Calculations on the reaction O-BCl2* + H2O → O-BCl(OH)* + HCl (co-reactant's ligand exchange; following O-H* + BCl3 → O-BCl2* + HCl; the grafted B is bonded to one O of the surface) on hydroxylated α-Al2O3(0001) with 15.3 bridging OH per nm² (1.37 nm² cell) with RPBE//r²SCAN+rVV10 (remark: r2SCAN+rVV10 missed its lab check on barriers; a lower path may exist) yield a ΔE‡ relative to the adsorbed reactants of 0.64 eV, a ΔE‡ relative to separated reactants of 0.38 eV, a reverse energy barrier from the product state before desorption of 0.96 eV and a maximum rise in energy from any state to a later one on the full reaction and desorption profile of 0.64 eV. Calculations on the reaction GaCl(g) + H* → GaHCl* (insertion in a surface bond) at a surface N atom on hydrogen-terminated InN(000-1) surface (H on three top atoms in four, 1.30 nm² cell) with r²SCAN+rVV10 (remark: not checked against measurements) yield an activation energy with respect to the adsorbed reactant of 1.88 eV, an apparent activation energy (TS relative to the separated reactants) of 0.07 eV and a reverse reaction barrier of 1.02 eV. With HSE06-D3(BJ)//r²SCAN+rVV10, we obtain for the reaction OH* + H2O2 → OOH* + H2O (surface group's replacement) on hydroxylated hexagonal La2O3(0001), with 10.0 OH per nm² (1.20 nm² cell) (remark: not checked against measurements; a higher saddle may lie on the way; the barrier may be largely the molecule's release from another site; the product isn't quite the equation's) an activation energy with respect to the adsorbed reactant of 0.51 eV, an apparent activation energy (TS relative to the separated reactants) of -0.74 eV, an energy barrier of the reverse surface reaction, from adsorbed products of 0.01 eV and a maximum uphill energy along the full pathway through desorption, from any state to any later one of 0.91 eV. With HSE06-D3(BJ)//r²SCAN+rVV10 with a CCSD(T) cluster correction, we obtain for the etch step (*O)2(*SiCl)SiCl + Cl2(g) → (*O)2SiCl2 + *SiCl2 (Cl2 breaking the Si-Si dimer bond; O inserted in two of its back bonds) on Si(100)-(2×1), with one Cl on each dimer atom (1.18 nm² cell) (remark: r2SCAN+rVV10 missed its lab check on barriers; a lower path may exist) a reaction barrier measured from the adsorbed initial state of 1.21 eV, an E(TS) − E(separated reactants) of 1.05 eV, an activation energy of the reverse reaction of 3.97 eV and a ΔE‡_overall (maximum of E_j − E_i with state j after state i) of 1.21 eV. Calculations on the reaction O-Ge(OMe)3* + H2O → O-Ge(OH)(OMe)2* + MeOH (co-reactant's ligand exchange; following O-H* + Ge(OMe)4 → O-Ge(OMe)3* + MeOH; the grafted Ge is bonded to one O of the surface) on α-cristobalite SiO2(101) with 4.9 single silanols per nm² (1.63 nm² cell) with r²SCAN+rVV10 (remark: this method missed its lab check on barriers; a higher saddle may lie on the way) yield a ΔE‡ relative to the adsorbed reactants of 0.75 eV, a ΔE‡ relative to separated reactants of -0.02 eV, a reverse energy barrier from the product state before desorption of 0.65 eV and a maximum rise in energy from any state to a later one on the full reaction and desorption profile of 0.91 eV. With HSE06-D3(BJ)//r²SCAN+rVV10, we obtain for the etch step (*GeH)(*Si)2Si(OH) + HF(g) + H2O(g) → (*GeH)(*Si)SiF(OH) + *SiH + H2O(g) (HF breaking the Si-Si back bond, with H2O as the proton's relay) on Si0.5Ge0.5(100), with OH on each dimer's Si and H on its Ge, on alternate sides of the row (at the Si that starts bonded to O at 1.66, Si at 2.35, Si at 2.36 and Ge at 2.47 Å, whose 2.35 Å bond breaks, 1.22 nm² cell) (remark: r2SCAN+rVV10 missed its lab check on barriers; one random arrangement of the alloy; other bonds change too) a reaction barrier measured from the adsorbed initial state of 1.71 eV, an E(TS) − E(separated reactants) of 0.49 eV, a backward activation energy E_a,b (adsorbed products as reference) of 1.52 eV and a largest forward energy span between any two states of the reaction profile, including desorption of 1.71 eV. Calculations on the etch step *NH + HF(g) → F (on 1 Al) + *NH-H (HF splitting its H-F bond) on AlN(10-10), with one OH on each top Al and one H on each top N (0.93 nm² cell) with HSE06-D3(BJ)//r²SCAN+rVV10 (remark: not checked against measurements; the surface is metastable, as it has a lower form) yield a reaction barrier with respect to the adsorbed reactant of 1.95 eV, an energy of the transition state relative to the isolated reactants of 1.22 eV and an E_a,rev of 0.28 eV. With RPBE//r²SCAN+rVV10, we obtain for the reaction AsH2C(CH3)3(g) + CH3* → AsHC(CH3)3* + CH4(g) (exchange with a surface group; the molecule's H atom bonds to the surface group's C atom, and the rest of the molecule stays on the surface) at a surface In atom on InSb (110) surface, otherwise clean (a neighbouring Sb bears H, 1.80 nm² cell) (remark: not checked against measurements) an activation energy with respect to the adsorbed reactant of 1.18 eV, an apparent activation energy (TS relative to the separated reactants) of 1.15 eV and an energy barrier of the reverse surface reaction, from adsorbed products of 1.61 eV.